| compound | space group | case | experiment | functional | remark | result |
|---|---|---|---|---|---|---|
| H2Pb3O3I2 | P-1 | neutral H vacancy, 40-atom cell, from the pure elements | - | r2SCAN meta-GGA | - | formation energy E_f 2.2 eV |
| TiHfGe4 | C2/m, monoclinic | (110)-oriented surface, 5.9 Å thin film | - | HSEsol | - | WF 4.1 eV |
| In5As4Sb | Imm2, orthorhombic | - | - | PET-OMAD-S (machine-learned potential) | - | average volume per atom 29 A^3/atom |
| MnCu2Ga | Fm-3m | (110) surface, 6.2 Å film | - | HSE06 hybrid DFT | doubtful | spin polarisation in the vicinity of the Fermi level 1.21 % |
| CoCr2B2 | P4/mbm, tetragonal | neutral V(Co), calculated in a cell of 40 atoms | - | EV93 | - | electronic density of states near the Fermi level (within about 0.4 eV) 0.943 states/eV per atom; spin polarisation in the vicinity of the Fermi level -9.76 %; net spin magnetic moment per cell 17.31 μB; maximum site-projected spin moment 1.168 μB |
| CoMn2Cr | P4/mmm, tetragonal | - | - | PBEsol+DMFT | - | largest screened d-shell local moment in the paramagnetic phase 2.902 μB; largest unscreened (instantaneous) d-shell local moment 3.267 μB |
| CoFe6 | R-3, rhombohedral | (11-20)-oriented surface, 5.2 Å thin film | - | DFT (PBEsol) | - | electronic density of states near the Fermi level (within about 0.2 eV) 1.080 states/eV per atom; spin polarisation in the vicinity of the Fermi level -48.40 %; maximum site-projected spin moment 2.791 μB |
| Pd4Zr3As4 | I-42m, tetragonal | - | - | r2SCAN meta-GGA | - | hole eff. mass (directional harmonic avg.) 0.313 m_0 |
| Sn2GeSiO8 | Imm2, orthorhombic | (100)-oriented surface, 9.7 Å thin film | - | DFT (PBEsol) | - | E_surf 1.0 J/m2 |
| La2Cr2C3 | C2/m | neutral H interstitial, 28-atom cell, from the pure elements | - | OFR2 | doubtful: it includes the strain energy of another functional's geometry | formation energy E_f -0.6 eV |
| AlInCu2Te4 | I-4, tetragonal | (100)-oriented surface, 6.1 Å thin film | - | PBEsol+D3(BJ) | - | calculated band gap Eg 0.9 eV |
| ZnRh4La2Ge3 | C222, orthorhombic | As(Ge) (4-fold site), on 1 of 9 sublattice sites | - | SevenNet-l3i5 (machine-learned potential) | - | energy of substitution -0.2 eV |
| Al5Ni2 | C2/c, monoclinic | (001)-oriented surface, 16.5 Å thin film | - | HSE06 hybrid DFT | - | calculated band gap Eg 0.0 eV |
| CoFe5Mn2 | I4mm, tetragonal | - | - | DFT (PBEsol) | - | C13 200.1 GPa; C33 324.1 GPa; C44 164.7 GPa; maximum site-projected spin moment 2.461 μB; isotropic Poisson ratio (VRH) 0.304; polycrystalline longitudinal sound velocity 6.684 km s⁻¹ |
| post-perovskite MgGeO3 | Cmcm | - | MgGeO3 (phase not stated): formation enthalpy = -1208.3 kJ/mol (298 K) | HSE06 hybrid DFT | - | formation enthalpy -2.1 eV/atom |
| Sn4AuPt2 | - | slab model of the (0001) surface, ~9 Å thick, indexed on the ordered crystal's axes, outermost Sn replaced by Ge | - | DFT (PBEsol) | - | average nearest-neighbor distance 2.675 Å; geometric thickness (center to center of the outermost atoms) 6.690 Å; nearest-neighbour distance from a substitution site to the rest of the slab 2.606 Å |